Sc-substituted InGaZnO₄ (R3m, 25% of the In sublattice, 3.1×10²¹ cm⁻³) (crystalline, Ga and Zn in distinct layers, ordered neutral dopants, lattice constants fixed at pristine r2SCAN values, SOC neglected) was studied in LAK on r2SCAN geometries (remark: not checked against measurements), where its doping-induced valence band edge shift (aligned at the host cores) equals 0.002 eV, its VBM spectral weight equals 99 %, its fraction of the valence band edge state on scandium equals 0.1 %, its CBM shift upon doping, with host-core alignment equals 0.278 eV, its band-unfolding weight of the CBM state equals 95 % and its Sc character at the bottom of the conduction band equals 1.9 %.

Within B2GP-PLYP-D3(BJ)//ωB97X-D3(BJ), the gas-phase dissociation Nb(NtBu)(NEt2)2 → Nb(NtBu)(NEt2) + NEt2 (remark: not checked against measurements; a ground state's spin is unsure) is found to have a dissociation energy at 0 K of 4.09 eV.

the dissociation of adsorbed CH₃C(CH₃)OH into adsorbed CH₃C(CH₂)OH and H on Ni(111) was studied in harmonic transition-state theory on optB88-vdW//rev-vdW-DF2 (remark: the same calculation in rev-vdW-DF2 missed its lab check on barriers), where its log₁₀ of the forward rate constant kf (s⁻¹) at 200 °C equals 7.2, its log₁₀ of the forward rate constant kf (s⁻¹) at 300 °C equals 8.2, its log₁₀ of the forward rate constant kf (s⁻¹) at 400 °C equals 9.0 and its log₁₀(k_−1/s⁻¹), reverse step, per site with θ = 1 for each reacting adsorbate, T = 300 °C equals 4.8.

*BHN(C(CH₃)(NCH₃))(CH₃) → *Me-amd + *BH over Rh(111) (Me-amd: N,N'-dimethylacetamidinate) was studied in harmonic transition-state theory on rev-vdW-DF2 (remark: this method missed its lab check on barriers; only an estimate, as no saddle converged), where its log₁₀ of the forward rate constant kf (s⁻¹) at 200 °C equals 5.4, its log₁₀ of the forward rate constant kf (s⁻¹) at 300 °C equals 6.9, its log₁₀ of the forward rate constant kf (s⁻¹) at 400 °C equals 8.0 and its log₁₀(k_−1/s⁻¹), reverse step, per site with θ = 1 for each reacting adsorbate, T = 300 °C equals 8.9.

Within PBEsol, an ordered alloy with P substituting for 1 of 4 As atoms in GaAs in F4̄3m, cubic (neutral Ga₄As₃P supercell, space group P4̄3m, (111)[112̄] shear, all other stress components relaxed) is found to have a Cauchy shear stress at 1.4% shear strain of 0.51 GPa, a Cauchy shear stress at 3.5% shear strain of 1.23 GPa, a Cauchy shear stress at 7% shear strain of 2.32 GPa, a Cauchy shear stress at 10.5% shear strain of 3.25 GPa, a Cauchy shear stress at 14% shear strain of 4.02 GPa and a Cauchy shear stress at 17.5% shear strain of 4.62 GPa.

V_Ga-Ge_Ga in wurtzite GaN in P6₃mc, hexagonal (ground-state structure at each charge state q) was studied in r2SCAN (remark: not checked against measurements), where its relaxation volume in charge state -1 with the Fermi level at the valence band maximum equals 0.7 Å3, its relaxation volume ΔV_rel of the -1 charge state, Fermi energy at the conduction band edge equals -5.0 Å3, its biaxial strain coefficient of the formation energy ((001) plane, tensile strain positive) in charge state -1, Fermi energy at the valence-band maximum equals -29 meV/%, its lowest slope of formation energy vs. tensile strain among defect orientations, uniaxial stress along [100], charge -1, Fermi level at the valence band maximum equals -14 meV/% and its upper limit over orientations of the formation energy vs. tensile strain slope, uniaxial stress along [100], charge -1, Fermi energy at the valence band edge equals -8 meV/%.

the NiSi(010) surface in Pnma, orthorhombic (axes: 5.2 × 3.4 × 5.6 Å) was studied in r2SCAN+rVV10//rev-vdW-DF2 (remark: not checked against measurements), where its workfunction equals 4.93 eV. Measurements on NiSi (Pnma) find a work function of 4.84 eV.

Within r2SCAN, Ni on W's site in W2C in P-31m (rich limits set by the pure elements or spontaneous vacancies, ignoring other compounds) (remark: not checked against measurements) is found to have a solution energy of Ni under W-rich conditions, relative to bulk Ni of 0.58 eV and a solution energy of Ni under C-rich conditions, relative to bulk Ni of 0.54 eV.